Compound	Space group	Method	Result
LaIr<sub>4</sub>Sn<sub>6</sub>	No. 121	DFT-r2SCAN	electrons per atom (filled shells, La 5d) 2.1; band centre from the Fermi level (filled shells, La 5d) -3.50 eV; electrons per atom (filled shells, La 4f) 0.2; band centre from the Fermi level (filled shells, La 4f) -2.33 eV; electrons per atom (filled shells, Ir 5d) 8.2; band centre from the Fermi level (filled shells, Ir 5d) -3.49 eV
V<sub>3</sub>TeCl<sub>7</sub>	No. 156	r2SCAN+U+rVV10	electrons per atom (filled shells, Cl 3p) 5.4; band centre from the valence band top (filled shells, Cl 3p) -3.31 eV